Computed values

When Pd1 V2 (space group Fmmm) is calculated with PBEsol, the unit cell dimension a is 3.287 Å, the length of lattice vector b is 4.066 Å, the lattice parameter c is 12.10 Å, the density is 8.556 g/cm3 and the average nearest-neighbour interatomic distance is 2.562 Å. We ran HSE06 on As1 B4 N2 P1 (space group R3m) (-1.5% strain applied along the [0001] axis) and found that its unit cell dimension a is 2.961 Å, its lattice parameter c is 28.52 Å, its density is 4.075 g/cm3, its average nearest-neighbour interatomic distance is 1.696 Å, its shortest As–X distance (X in the first shell) is 1.894 Å and its distance from arsenic to the furthest atom in its first coordination sphere is 2.026 Å. We ran r2SCAN on As1 Ba1 O8 P1 Zr1 (space group Cm) and found that its unit cell dimension a is 8.581 Å, its length of lattice vector b is 5.464 Å, its lattice parameter c is 7.953 Å, its density is 4.126 g/cm3, its average nearest-neighbour interatomic distance is 1.738 Å and its ∠(a, c) of the conventional cell is 93.35 °. When Ru1 Ti1 V2 (space group F-43m) (at 9 GPa) is calculated with r2SCAN, the unit cell dimension a is 5.967 Å, the density is 7.843 g/cm3, the average nearest-neighbour interatomic distance is 2.584 Å, the shortest V–X distance (X in the first shell) is 2.584 Å, the distance from vanadium to the furthest atom in its first coordination sphere is 2.584 Å and the relative volume variation is -3.891 %. When ordered Hf0.5Ti0.5Au (space group P4mm) (ε_biax = -0.75% in the (001) plane) is calculated with r2SCAN, the unit cell dimension a is 3.389 Å, the lattice parameter c is 6.252 Å, the density is 14.34 g/cm3, the average nearest-neighbour interatomic distance is 2.780 Å, the shortest Au–X distance (X in the first shell) is 2.737 Å and the distance from gold to the furthest atom in its first coordination sphere is 3.389 Å. We ran r2SCAN on MoSi2-type Ti2Zn (space group I4/mmm) and found that its unit cell dimension a is 3.024 Å, its lattice parameter c is 10.55 Å, its density is 5.548 g/cm3 and its average nearest-neighbour interatomic distance is 2.747 Å. Experimentally, it has a = 3.04, c = 10.7 Å (MoSi2 type). When Al2 Ba1 O9 Sr2 Zr1 (space group P-3m1) (ε_biax = +1% in the (0001) plane) is calculated with r2SCAN, the unit cell dimension a is 5.631 Å, the lattice parameter c is 6.807 Å, the density is 5.346 g/cm3, the average nearest-neighbour interatomic distance is 2.100 Å, the shortest Zr–X distance (X in the first shell) is 2.082 Å and the distance from zirconium to the furthest atom in its first coordination sphere is 2.082 Å. When ordered In0.75Al0.25As0.5Sb0.5 (space group Cmm2) (-1% strain applied along the [010] axis) is calculated with HSE06, the unit cell dimension a is 8.777 Å, the length of lattice vector b is 8.733 Å, the lattice parameter c is 6.258 Å, the density is 5.295 g/cm3, the average nearest-neighbour interatomic distance is 2.610 Å and the shortest As–X distance (X in the first shell) is 2.518 Å.